Computed values

Cl2 F2 Ra1 Zn1 (space group Cmc2_1) / r²SCAN / enthalpy of formation -2.69 eV atom⁻¹
La2 Si3 Zn5 (space group P4mm) / GGA-PBEsol / enthalpy of formation -0.49 eV atom⁻¹
Ir1 Si1 Ta1 (space group F-43m) / HSE / enthalpy of formation -0.93 eV atom⁻¹
Cs4 Hf3 O9 (space group P-1) / r²SCAN / enthalpy of formation -2.68 eV atom⁻¹
In2 Li1 Na1 S2 Se2 (space group P-3m1) / r²SCAN+rVV10 / enthalpy of formation -1.03 eV atom⁻¹
zinc hydride (space group P4_2/mnm) / r²SCAN / enthalpy of formation 0.17 eV atom⁻¹
Ge2 Li2 Sc1 Y1 (space group P-4m2) / r²SCAN / enthalpy of formation -0.64 eV atom⁻¹
Al5 Li1 Sc2 (space group I4/mmm) / r²SCAN+rVV10 / enthalpy of formation -0.41 eV atom⁻¹
Rb3P6N11 (space group P4bm) / GGA-PBEsol / enthalpy of formation -0.42 eV atom⁻¹
B4 Lu1 W1 (space group Cmmm) / HSE / enthalpy of formation -0.62 eV atom⁻¹
Sc2MoC2N (space group P63/mmc) / r²SCAN / enthalpy of formation -1.02 eV atom⁻¹
B2 Be1 P4 Si1 (space group I-4) / r²SCAN / enthalpy of formation -0.38 eV atom⁻¹
Hf1 O4 Sn1 (space group Cmmm) / r²SCAN / enthalpy of formation -2.81 eV atom⁻¹
Mg2IrAuSb2 (space group P-4m2) / r²SCAN+rVV10 / enthalpy of formation -0.48 eV atom⁻¹
Sr2Fe2O5 (space group Ima2) / r²SCAN+U / enthalpy of formation -2.42 eV atom⁻¹; vs measured: formation enthalpy = -509.6 kcal/mol, or -2.455 eV/atom (298 K)
Cu2 Lu5 Pt8 Sb8 Sn2 Y5 (space group I-4) / r²SCAN / enthalpy of formation -1.20 eV atom⁻¹